Simulation summary

Calculations on a Si atom (bonded to 4 O at 1.62 to 1.65 Å; 3.9 Å from the defect's centre; 2.3 Å into the amorphous SiO2 from the interface) at interstitial H (charge +1; 5.4 Å into the amorphous SiO2 from the interface) in a stack of SiO2 on Si(001) (model 2) with HSE06 ΔSCF (remark: atoms' shifts narrowly missed their lab check; one small model of the interface; the frozen core made Si's shifts 12% too large in test molecules; includes this model's interface dipole) yield a binding-energy shift of the Si 2p photoemission line from its mean position in the defect-free Si interior of 5.03 eV.